DFT results

| Compound | Functional | Remark | Result |
|---|---|---|---|
| elementary step SiH<sub>2</sub>* + * → SiH* + H* on Mo<sub>5</sub>Si<sub>3</sub>(110) with Si termination | harmonic transition-state theory on RPBE//rev-vdW-DF2 | - | log₁₀ of the forward rate constant k<sub>f</sub> (s⁻¹) at 200 °C 10.3; log₁₀ of the forward rate constant k<sub>f</sub> (s⁻¹) at 300 °C 10.7; log₁₀ of the forward rate constant k<sub>f</sub> (s⁻¹) at 400 °C 10.9; log10 of the reverse rate constant in s⁻¹ at 300 °C, per site at unit coverages 8.7 |
| reaction RuCp2* + O* → Ru(Cp)* + cyclo[CH(O)CHCHCHCH]* on Ru(10-15) | harmonic transition-state theory on optB88-vdW//rev-vdW-DF2 | the same calculation in rev-vdW-DF2 missed its lab check on barriers; only an estimate, as no saddle converged | log10 of the forward reaction rate per site in s⁻¹ at unit coverages and 200 °C -11.0; log10 of the forward reaction rate per site in s⁻¹ at unit coverages and 300 °C -7.0; log10 of the forward reaction rate per site in s⁻¹ at unit coverages and 400 °C -4.2; log10 of the reverse rate constant in s⁻¹ at 300 °C, per site at unit coverages -8.0 |
| cyclo[C(CH<sub>2</sub>CH<sub>3</sub>)(SiCl<sub>2</sub>)CHCHCHCH]* → EtCp* + SiCl<sub>2</sub>* on Si-terminated NiSi<sub>2</sub>(111) | harmonic transition-state theory on rev-vdW-DF2 | this method missed its lab check on barriers | log₁₀ of the forward rate constant k<sub>f</sub> (s⁻¹) at 200 °C -0.5; log₁₀ of the forward rate constant k<sub>f</sub> (s⁻¹) at 300 °C 1.9; log₁₀ of the forward rate constant k<sub>f</sub> (s⁻¹) at 400 °C 3.7; log10 of the reverse rate constant in s⁻¹ at 300 °C, per site at unit coverages 0.4 |
| reaction Al(EtCp)* → Al* + (EtCp)* on Al/Ir-terminated IrAl(110) | harmonic transition-state theory on optB88-vdW//rev-vdW-DF2 | the same calculation in rev-vdW-DF2 missed its lab check on barriers; the saddle has no imaginary mode on a rigid slab | log₁₀ of the forward rate constant k<sub>f</sub> (s⁻¹) at 200 °C -0.4; log₁₀ of the forward rate constant k<sub>f</sub> (s⁻¹) at 300 °C 1.7; log₁₀ of the forward rate constant k<sub>f</sub> (s⁻¹) at 400 °C 3.3; log10 of the reverse rate constant in s⁻¹ at 300 °C, per site at unit coverages 7.5; log10 of the fraction of gas-phase collisions with the surface that lead to reaction at 300 °C 0.0 |
| formation of Ta(HI)(NH)I<sub>2</sub>* from Ta(NH<sub>2</sub>)I<sub>3</sub>* on the N-terminated (10-11) facet of ε-phase TaN | harmonic transition-state theory on r2SCAN+rVV10//rev-vdW-DF2 | the same calculation in rev-vdW-DF2 missed its lab check on barriers; the barrier may be far too high, as the path may not begin at the reactant's lowest pose; only an estimate, as no saddle converged | log₁₀ of the forward rate constant k<sub>f</sub> (s⁻¹) at 200 °C -4.9; log₁₀ of the forward rate constant k<sub>f</sub> (s⁻¹) at 300 °C -1.6; log₁₀ of the forward rate constant k<sub>f</sub> (s⁻¹) at 400 °C 0.7; log10 k<sub>r</sub> (s⁻¹) for the reverse reaction at 300 °C 11.2 |
| dissociation step MoO<sub>2</sub>(NH<sub>2</sub>)Cl(ad) → MoO<sub>2</sub>Cl(ad) + NH<sub>2</sub>(ad) on β-Mo<sub>2</sub>N(001) with mixed Mo/N termination | harmonic transition-state theory on r2SCAN+rVV10//rev-vdW-DF2 | the same calculation in rev-vdW-DF2 missed its lab check on barriers | log₁₀ of the forward rate constant k<sub>f</sub> (s⁻¹) at 200 °C 3.4; log₁₀ of the forward rate constant k<sub>f</sub> (s⁻¹) at 300 °C 5.1; log₁₀ of the forward rate constant k<sub>f</sub> (s⁻¹) at 400 °C 6.3; log10 of the reverse rate constant in s⁻¹ at 300 °C, per site at unit coverages 12.3 |
| elementary step BBB* + * → B2* + B* on Al<sub>3</sub>Ta(110) with Al termination | harmonic transition-state theory on RPBE//rev-vdW-DF2 | - | log₁₀ of the forward rate constant k<sub>f</sub> (s⁻¹) at 200 °C -4.6; log₁₀ of the forward rate constant k<sub>f</sub> (s⁻¹) at 300 °C -1.5; log₁₀ of the forward rate constant k<sub>f</sub> (s⁻¹) at 400 °C 0.7; log10 of the reverse rate constant in s⁻¹ at 300 °C, per site at unit coverages 6.7 |
| the reaction Ti(CH3)2Cp2* + H* → Ti(CH3)Cp2* + CH4* on Al-terminated Al3Ti(110) | harmonic transition-state theory on r2SCAN+rVV10//rev-vdW-DF2 | the same calculation in rev-vdW-DF2 missed its lab check on barriers; may include the slab's own magnetism | log10 of the forward reaction rate per site in s⁻¹ at unit coverages and 200 °C 0.5; log10 of the forward reaction rate per site in s⁻¹ at unit coverages and 300 °C 2.8; log10 of the forward reaction rate per site in s⁻¹ at unit coverages and 400 °C 4.5; log10 of the reverse rate constant in s⁻¹ at 300 °C, per site at unit coverages -5.5 |
| CH<sub>2</sub>CCHCC* → CHCCHCC* + H* on the Sc/Si-terminated ScSi(010) surface (lattice constants c < a < b) | harmonic transition-state theory on rev-vdW-DF2 | this method missed its lab check on barriers | log₁₀ of the forward rate constant k<sub>f</sub> (s⁻¹) at 200 °C 3.7; log₁₀ of the forward rate constant k<sub>f</sub> (s⁻¹) at 300 °C 5.4; log₁₀ of the forward rate constant k<sub>f</sub> (s⁻¹) at 400 °C 6.6; log10 of the reverse rate constant in s⁻¹ at 300 °C, per site at unit coverages 5.1 |
| surface reaction SiH<sub>2</sub>I_ads → SiHI_ads + H_ads on NiSi(010) terminated by both Ni and Si atoms (axis convention b < a < c) | harmonic transition-state theory on RPBE//rev-vdW-DF2 | the barrier may be too low, as DFT didn't follow the whole path | log₁₀ of the forward rate constant k<sub>f</sub> (s⁻¹) at 200 °C 9.3; log₁₀ of the forward rate constant k<sub>f</sub> (s⁻¹) at 300 °C 9.9; log₁₀ of the forward rate constant k<sub>f</sub> (s⁻¹) at 400 °C 10.4; log10 of the reverse rate constant in s⁻¹ at 300 °C, per site at unit coverages 4.8 |
| dissociation of adsorbed CH<sub>2</sub>N into adsorbed CH<sub>2</sub> and N on the Al/Rh-terminated RhAl(110) surface | harmonic transition-state theory on optB88-vdW//rev-vdW-DF2 | the same calculation in rev-vdW-DF2 missed its lab check on barriers | log₁₀ of the forward rate constant k<sub>f</sub> (s⁻¹) at 200 °C -8.5; log₁₀ of the forward rate constant k<sub>f</sub> (s⁻¹) at 300 °C -4.6; log₁₀ of the forward rate constant k<sub>f</sub> (s⁻¹) at 400 °C -1.9; log10 of the reverse rate constant in s⁻¹ at 300 °C, per site at unit coverages 2.7 |
| C<sub>2</sub>H<sub>6</sub>* → 2 CH<sub>3</sub>* on the Si-terminated (112) surface of tetragonal MoSi<sub>2</sub> | harmonic transition-state theory on optB88-vdW//rev-vdW-DF2 | the same calculation in rev-vdW-DF2 missed its lab check on barriers | log₁₀ of the forward rate constant k<sub>f</sub> (s⁻¹) at 200 °C -9.3; log₁₀ of the forward rate constant k<sub>f</sub> (s⁻¹) at 300 °C -5.5; log₁₀ of the forward rate constant k<sub>f</sub> (s⁻¹) at 400 °C -2.8; log10 of the reverse rate constant in s⁻¹ at 300 °C, per site at unit coverages -15.6; log10 of the fraction of gas-phase collisions with the surface that lead to reaction at 300 °C -17.0 |